Formula  Method  Remark  Result
Ibam SiS2(010) on Pm-3m SrTiO3(100)  r2SCAN+rVV10 with HSE06 band edges  -  valence-band offset (SiS2 minus SrTiO3) -0.675 eV; conduction-band offset (SiS2 minus SrTiO3) -0.134 eV
cubic KBr (100) with a cubic LaPt2 (111) overlayer  r2SCAN+rVV10  this method failed a lab check: work of separation  ideal work of separation 0.554 J m⁻²